Formula	Space group	Method	Remark	Result
Li2NH2Br	Pmmn	HSE06+D3	-	calculated minimum direct band gap 5.08 eV; calculated density 2.55 g/cm^3; energy above the convex hull of competing phases 32 meV/atom
AgCa3Li2Sb3	Amm2	hybrid DFT (HSE06)	-	calculated minimum direct band gap 1.24 eV
Ti2HgSrO6	R3	hybrid DFT (HSE06)	-	calculated minimum direct band gap 3.03 eV
NbOF3	Imm2	hybrid DFT (HSE06)	-	calculated minimum direct band gap 5.67 eV
W2TbNaO8	P1	hybrid DFT (HSE06)	4f levels left out	calculated minimum direct band gap 5.17 eV
ordered Ge0.5Si0.5	P-6m2	DFT (r2SCAN)	-	calculated minimum direct band gap 0.82 eV
Ba3SbI3	Pm-3m	hybrid DFT (HSE06)	-	calculated minimum direct band gap 1.39 eV
NiP8	C2/m	hybrid DFT (HSE06)	-	calculated minimum direct band gap 1.35 eV